Calculated properties

With PBE0-D3(BJ), we obtain for gaseous SnMe3(NHtBu) a smallest Sn-C interatomic distance, central atom to ligand of 2.142 Å, a longest Sn-C bond length, centre to ligand of 2.153 Å, a Sn-L bond length (L bound through N) of 2.043 Å, a partial charge on the central Sn from IAO population analysis of 1.26 e and a q$_{Bader}$(Sn), central atom of 1.75 e.

With ωB97M-V/SMD//B3LYP-D4, we obtain for the first intermediate in the aqueous cleavage of the Si-Si bond of Si(OH)3-SiH2OH (a cluster model of silicon) by HF2⁻ (3 further explicit waters, etchant at 1 mol/L, associative path; at this point: adduct) a Wiberg bond order between the central Si and the leaving Si of 0.84, a q$_{IAO}$(central Si) of 1.53 e, an IAO atomic charge on the departing Si atom of 0.71 e and a Wiberg bond index (WBI) for the new Si-F bond of 0.43.

Calculations on the reaction Mo(NMe2)4 → C8H23MoN4* + H* (by C-H scission; Mo(NMe2)4 = tetrakis(dimethylamido)molybdenum) on pristine Pt(111) (simulation cell cross-section 1.07 nm²) with r²SCAN+rVV10 (remark: this method missed its lab check on barriers; its electronic state is in doubt) yield an apparent activation energy relative to the separated reactants of -3.46 eV.

Calculations on wurtzite ZnO with 8.33% of the anions replaced by Se (Zn$_{48}$O$_{44}$Se$_4$ cell at its equilibrium lattice parameters) with GGA-PBEsol (remark: not checked against measurements) yield a square of the thickness-mode electromechanical coupling factor k$_t$ of 6.3 %.

With PBEsol + Landauer transport, we obtain for the bcc Mo(110) / 3 atomic planes of N-terminated rock-salt TiN(111) / bcc Mo(110) junction (listed from the bottom up, matched at 10:9:10 surface cells, strained by up to 0.9%, close-packed rows parallel) (remark: the same calculation in r2SCAN missed its lab check on sharp joins of pure metals; an idealized interface) an areal resistance of 2.24 fΩ m², a mean electron reflection probability of 72.7 % and a Landauer conductance per unit area of 0.3250 ×10¹⁵ S/m².

Calculations on the reaction SiCl3* + H* → SiCl2* + HCl(g) (elimination from an adsorbed fragment; the group's Cl leaves with the other site's H, and its Si atom bonds to that site) at the two atoms of one dimer (Si-SiCl3 and Si-H) on otherwise H-saturated Si(001)(2×1) (periodic surface cell, 2.36 nm²) with r²SCAN+rVV10 yield a R(Cl-H) in the transition-state geometry, new bond of 1.76 Å, a R(Si-Si) in the transition-state geometry, new bond of 2.50 Å, a TS bond length of the Si–Cl bond that is cleaved of 2.74 Å, a TS bond length of the Si–H bond that is cleaved of 1.76 Å and a lower bound on ν$_{imag}$ at the transition state of 486 cm-1.

Calculations on CH$_3$CH$_2$C/Al$_3$Ti(110) (Al-terminated) with RPBE//rev-vdW-DF2 (remark: the same calculation in rev-vdW-DF2 missed its lab check) yield a formation energy w.r.t. CH$_4$(g) + H$_2$(g) of 3.36 eV.

Calculations on NO_ads → N_ads + O_ads on the (111) surface of molybdenum with optB88-vdW//rev-vdW-DF2 (remark: the same calculation in rev-vdW-DF2 missed its lab check) yield an intrinsic activation energy of the surface step, from the adsorbed reactant of 0.09 eV.